Computed values

At the PBEsol level, Ba$_{3}$Sr$_{3}$Mg$_{2}$ in Immm (remark: without LO-TO splitting) shows an ω$_{max}$(Γ) of 162 cm^-1. At the PET-MAD-S 1.6 (machine-learned potential) level, Au$_{3}$Ag$_{2}$In$_{3}$ in P6$_{3}$/mcm (remark: without LO-TO splitting) shows an ω$_{max}$(Γ) of 162 cm^-1. According to PBEsol, In$_{4}$P$_{3}$As in P3m1 (remark: without LO-TO splitting) has an ω$_{max}$(Γ) of 326 cm^-1. According to EAM (force field), Ta$_{3}$W$_{4}$Mo$_{2}$ in P-3m1 (remark: without LO-TO splitting) has an ω$_{max}$(Γ) of 210 cm^-1. According to PET-OMat-S (machine-learned potential), Fe$_{4}$CoGa$_{2}$ in R-3m (remark: without LO-TO splitting) has an ω$_{max}$(Γ) of 268 cm^-1. According to PET-OMAD-S (machine-learned potential), VHf2TaC4 in R-3m (remark: without LO-TO splitting) has an ω$_{max}$(Γ) of 709 cm^-1. According to PBEsol, Mg$_{4}$La$_{2}$IrRh in Amm2 (remark: without LO-TO splitting) has an ω$_{max}$(Γ) of 270 cm^-1. At the EAM (force field) level, Au3Ag3Al2 in P-62m (remark: without LO-TO splitting) shows an ω$_{max}$(Γ) of 251 cm^-1. According to MACE-MPA-0 (machine-learned potential), AuTlS$_{2}$ in P4/mbm (remark: without LO-TO splitting) has an ω$_{max}$(Γ) of 305 cm^-1. According to PET-OMAD-S+D3(BJ) (machine-learned potential), InSnTe in R-3m (remark: without LO-TO splitting) has an ω$_{max}$(Γ) of 204 cm^-1. According to PET-OMAD-S (machine-learned potential), Al$_{4}$HfZr$_{2}$C$_{6}$ in R-3m (remark: without LO-TO splitting) has an ω$_{max}$(Γ) of 774 cm^-1. According to PBEsol, TiSi3C4 in Cm (remark: without LO-TO splitting) has an ω$_{max}$(Γ) of 809 cm^-1.